First-principles data

Compound & Case & Theory & Remark & Result \\
\hline
3C-SiC & carbon divacancy ($\mathrm{V_{C}}$–$\mathrm{V_{C}}$), 3C polytype, charge +1, spin 1/2, about Cs symmetry, nucleus: Si with 4 C at 1.88 to 1.92 Å, 3.1 Å from the atom with the most spin, mean of 2 alike & r²SCAN on HSE06 geometries & - & local spin population from Voronoi analysis 0.005 electrons \\
O vacancy with added 2 H near the interface of orthorhombic Hf0.5Zr0.5O2(100) on amorphous SiO2 & 0.3 Å from interface 1, on the orthorhombic Hf$_{0.5}$Zr$_{0.5}$O$_{2}$ side & HISS & one site in one model; shallow levels aren't counted; the passivant doesn't stay bonded at the defect & q$_{stable}$ at E$_{F}$ = E$_{VBM}$ of orthorhombic Hf$_{0.5}$Zr$_{0.5}$O$_{2}$ 4 e; stable charge state with the Fermi level at the CBM of orthorhombic Hf$_{0.5}$Zr$_{0.5}$O$_{2}$ -2 e \\